{"formula": "decomposition of Si2H6* to SiH3SiH2* + H* over Co/Si-terminated CoSi(100) in the presence of coadsorbed CO (3.4 nm⁻²)", "case": "lateral cell area: 1.17 nm²", "xc": "optB88-vdW//rev-vdW-DF2", "remark": "the same calculation in rev-vdW-DF2 missed its lab check on clean surfaces' barriers; no saddle was found on the path", "energy of the proposed path's top above the separately adsorbed products [eV]": 0.44, "energy of the proposed path's top relative to the gas-phase reactant [eV]": -2.13}
{"formula": "the reaction H2O2* → 2 OH* on Mo(110) precovered with 1.8 CH2CHCHCH2 per nm²", "case": "1.12 nm² cell", "xc": "r²SCAN+rVV10//rev-vdW-DF2", "remark": "the same calculation in rev-vdW-DF2 missed its lab check on clean surfaces' barriers; the layer has a lower arrangement that the search missed; a lower path, on which other bonds change too, may exist; no saddle, as the path falls straight to the products; a reactant or product has no intact minimum", "energy of the proposed path's top above the separately adsorbed products [eV]": 5.71, "energy of the proposed path's top relative to the gas-phase reactant [eV]": -0.90}
{"formula": "the reaction H2* → 2 H* on Ru(10-15) precovered with 1.8 dmbd per nm²", "case": "1.69 nm² cell, dmbd: 2,3-dimethylbutadiene", "xc": "rev-vdW-DF2", "remark": "this method missed its lab check on clean surfaces' barriers; no saddle was found on the path", "energy of the proposed path's top above the separately adsorbed products [eV]": 0.76, "energy of the proposed path's top relative to the gas-phase reactant [eV]": -0.55}
{"formula": "reaction Si2H6* → 2 SiH3* on Ni/Si-terminated NiSi(111) precovered with 1.9 Me-amd per nm²", "case": "1.54 nm² cell, Me-amd: N,N'-dimethylacetamidinate", "xc": "rev-vdW-DF2", "remark": "this method missed its lab check on clean surfaces' barriers; the layer rearranges into a higher form than its reference, and a lower one may exist; the search may have missed a lower arrangement of the layer; the barrier may be far too high, as the top wasn't joined to the reactant; getting through the layer probably has a higher barrier; no saddle, as the path falls straight to the products", "energy of the proposed path's top above the separately adsorbed products [eV]": 1.45}
{"formula": "SiH2I2* dissociation into SiHI2* and H* on Si-terminated TaSi2(10-12) with 7.9 preadsorbed Br atoms per nm²", "case": "lateral cell area: 1.53 nm²", "xc": "rev-vdW-DF2", "remark": "this method missed its lab check on clean surfaces' barriers; the surface itself rearranges; the layer has a lower arrangement that the search missed; the layer rearranges into a higher form than its reference, and a lower one may exist; may include a further rebuilding of the surface; the barrier may be far too high, as the top wasn't joined to the reactant; no saddle, as the path falls straight to the products", "energy of the proposed path's top above the separately adsorbed products [eV]": 1.57}
{"formula": "Al(CH3)3* → Al(CH3)2* + CH3* step on Al-terminated Al3Ti(110) already holding 3.6 N(CH3)2* per nm²", "case": "lateral cell area: 1.4 nm²", "xc": "RPBE//rev-vdW-DF2", "remark": "the layer rearranges into a higher form than its reference, and a lower one may exist; an adsorbed state may be short-lived; the barrier may be far too high, as the top wasn't joined to the reactant; no saddle, as the path falls straight to the products; further bonds break past the saddle", "energy of the proposed path's top above the separately adsorbed products [eV]": 1.16}